First-principles data

* Q³ α-cristobalite SiO2(101) surface (4.9 SiOH nm⁻²), band of the Si-O stretch of OH bonded to Si (mixed with the motion of the slab's own bonds; 2 modes per cell) at the reacting site before the step Hf-O-H* + SiCl4 → Hf-O-SiCl3* + HCl (earlier: HfCl4 binds at O-H and loses Cl as HCl, then H2O replaces the grafted group's Cl with OH, releasing HCl (three times)), A_cell = 1.6 nm²: rev-vdW-DF2 (remark: not checked against measurements) out-of-plane IR intensity per cell 100 km/mol
* otherwise hydrogen-covered silicon (110) face, band of the symmetric Si-H stretch of SiH3 bonded to Si (one mode per cell) at the reacting site before the step SiH3* → SiH* + H2(g) (at two bonded surface atoms (Si-SiH3 and Si-H)), A_cell = 1.3 nm²: DFT-PBEsol (remark: not checked against measurements; rough, from few k-points) infrared band strength per cell, summed over the two in-plane axes 0.0 km/mol
* β-Si3N4(0001) with 6.0 NH2/nm² and 6.0 NH/nm², band of the scissor of NH2 bonded to Si (6 modes per cell) at the reacting site before the step N-MoF5* + NH3 → N-MoF4(NH2)* + HF (earlier: MoF6 binds at N-H and loses F as HF; one surface proton had also moved), A_cell = 1.5 nm²: rev-vdW-DF2 (remark: not checked against measurements) out-of-plane IR intensity per cell 140 km/mol